optB88-vdW//rev-vdW-DF2 predicts that the reaction MoCl5* → MoCl4* + Cl* on Si-terminated tetragonal MoSi2(112) precovered with 19.4 Mo per nm² (1.24 nm² cell) (remark: the same calculation in rev-vdW-DF2 missed its lab check on clean surfaces' barriers; an adsorbed state may be short-lived; it may split as it lands; the surface itself rearranges; the layer rearranges into a lower form than its reference; the saddle has no imaginary mode on a rigid slab; further bonds break past the saddle) has a reverse activation barrier from the separately adsorbed products of 1.96 eV.
rev-vdW-DF2 predicts that the dissociation of adsorbed SiH<sub>3</sub>Cl into adsorbed SiH<sub>3</sub> and Cl on the Co-covered, Si-terminated CoSi<sub>2</sub>(111) surface (5.4 Co nm⁻²) (1.12 nm² cell) (remark: this method missed its lab check on clean surfaces' barriers; the barrier may be too low, as DFT didn't follow the whole path) has a reverse activation barrier from the separately adsorbed products of 1.04 eV and an E<sub>TS</sub> relative to the gas-phase reactant of -1.77 eV.
optB88-vdW//rev-vdW-DF2 predicts that the reaction HCOOH* → HCO* + OH* on Ru(10-15) precovered with 1.2 dmbd per nm² (1.69 nm² cell, dmbd: 2,3-dimethylbutadiene) (remark: the same calculation in rev-vdW-DF2 missed its lab check on clean surfaces' barriers) has a reverse activation barrier from the separately adsorbed products of 1.40 eV.
RPBE//rev-vdW-DF2 gives the reaction SiF* → F* + Si* on Si-terminated tetragonal WSi2(112) precovered with 12.1 O per nm² (1.24 nm² cell) (remark: the surface itself rearranges; the layer rearranges into a higher form than its reference, and a lower one may exist; may include a further rebuilding of the surface) a reverse activation barrier from the separately adsorbed products of 0.98 eV and a ΔΔE_TS (covered − clean, each vs. gas phase) of 0.51 eV.
r2SCAN+rVV10//rev-vdW-DF2 gives SiH<sub>4</sub>* dissociation to SiH<sub>3</sub>* + H* on F/Mo(321) with 10.8 F atoms/nm² (1.11 nm² cell) (remark: the same calculation in rev-vdW-DF2 missed its lab check on clean surfaces' barriers; the layer rearranges into a higher form than its reference, and a lower one may exist; the saddle has no imaginary mode on a rigid slab) a reverse activation barrier from the separately adsorbed products of 0.53 eV.
rev-vdW-DF2 predicts that SiHCl<sub>3</sub>(ads) → SiHCl<sub>2</sub>(ads) + Cl(ads) on NbSi<sub>2</sub>(10-12) (Si termination, Si precoverage 13.7 nm⁻²) (1.53 nm² cell) (remark: this method missed its lab check on clean surfaces' barriers; the surface itself rearranges; the layer has a lower arrangement that the search missed) has a reverse activation barrier from the separately adsorbed products of 1.80 eV.
RPBE//rev-vdW-DF2 predicts that IrH(PF<sub>3</sub>)<sub>4</sub>* dissociation to Ir(PF<sub>3</sub>)<sub>4</sub>* + H* on O/Ir(111) with 5.0 O atoms/nm² (1.61 nm² cell) (remark: a pose with a barely broken bond is lower; an adsorbed state may be short-lived; the saddle is mainly another motion than the bond's breaking; the top lies below the separated reactants or products) has a reverse activation barrier from the separately adsorbed products of -0.50 eV.
RPBE//rev-vdW-DF2 predicts that the reaction Si2H6* → SiH3SiH2* + H* on Co/Si-terminated CoSi(100) precovered with 1.9 (Cp) per nm² (1.56 nm² cell) has a reverse activation barrier from the separately adsorbed products of 0.62 eV and an E<sub>TS</sub> relative to the gas-phase reactant of -0.97 eV.
optB88-vdW//rev-vdW-DF2 gives the reaction Si3H8* → SiH3SiHSiH3* + H* on Si-terminated MnP-type RhSi(011) (axes b < a < c) precovered with 4.4 CH2CHCH2 per nm² (1.58 nm² cell) (remark: the same calculation in rev-vdW-DF2 missed its lab check on clean surfaces' barriers; the layer rearranges into a higher form than its reference, and a lower one may exist; a pose with a barely broken bond is lower; an adsorbed state may be short-lived; the saddle has no imaginary mode on a rigid slab; the barrier may be too low, as DFT didn't follow the whole path) a reverse activation barrier from the separately adsorbed products of 1.21 eV.
rev-vdW-DF2 gives the TiSi<sub>2</sub>(111) surface reaction Si<sub>3</sub>H<sub>8</sub>* → SiH<sub>3</sub>SiH<sub>2</sub>SiH<sub>2</sub>* + H* (C54 structure, Si-terminated slab, 5.9 at./nm² of preadsorbed I) (1.36 nm² cell) (remark: this method missed its lab check on clean surfaces' barriers; the surface itself rearranges; an adsorbed state may be short-lived; the layer has a lower arrangement that the search missed; the layer rearranges into a higher form than its reference, and a lower one may exist) a reverse activation barrier from the separately adsorbed products of 1.11 eV.
optB88-vdW//rev-vdW-DF2 predicts that the dissociation of adsorbed SiH<sub>3</sub>CH<sub>3</sub> into adsorbed SiH<sub>2</sub>CH<sub>3</sub> and H on the F-covered, Si-terminated Mo<sub>3</sub>Si(110) surface (17.7 F nm⁻²) (1.35 nm² cell) (remark: the same calculation in rev-vdW-DF2 missed its lab check on clean surfaces' barriers; the surface itself rearranges; the layer rearranges into a higher form than its reference, and a lower one may exist; an adsorbed state may be short-lived) has a reverse activation barrier from the separately adsorbed products of 1.18 eV.
RPBE//rev-vdW-DF2 gives the ALD surface step CH<sub>3</sub>CH<sub>2</sub>OH* + F* → CH<sub>3</sub>CH<sub>2</sub>O* + HF* on Rh(111) with 9.9 nm⁻² of preadsorbed F (1.01 nm² cell) (remark: an adsorbed state may be short-lived) a reverse activation barrier from the separately adsorbed products of 0.91 eV.
optB88-vdW//rev-vdW-DF2 predicts that SiH<sub>4</sub>(ad) → SiH<sub>3</sub>(ad) + H(ad) on RuSi(110) (CsCl prototype, Ru/Si-terminated) with TMM precoverage 2.1 nm⁻² (0.97 nm² cell, tmm: trimethylenemethane) (remark: the same calculation in rev-vdW-DF2 missed its lab check on clean surfaces' barriers) has a reverse activation barrier from the separately adsorbed products of 0.44 eV and an E<sub>TS</sub> relative to the gas-phase reactant of -1.18 eV.
r2SCAN+rVV10//rev-vdW-DF2 predicts that the dissociation of adsorbed SiH<sub>3</sub>CH<sub>3</sub> into adsorbed SiH<sub>2</sub>CH<sub>3</sub> and H on PF<sub>3</sub>-precovered Ni/Si-terminated NiSi(111) (2.6 PF<sub>3</sub>/nm²) (1.16 nm² cell) (remark: the same calculation in rev-vdW-DF2 missed its lab check on clean surfaces' barriers; the layer rearranges into a higher form than its reference, and a lower one may exist) has a reverse activation barrier from the separately adsorbed products of 1.56 eV.
r2SCAN+rVV10//rev-vdW-DF2 gives the reaction SiH2I2* → SiHI2* + H* on Si-terminated IrSi(011) (axes b < a < c) precovered with 5.1 F per nm² (1.57 nm² cell) (remark: the same calculation in rev-vdW-DF2 missed its lab check on clean surfaces' barriers; the saddle is mainly another motion than the bond's breaking) a reverse activation barrier from the separately adsorbed products of 2.09 eV.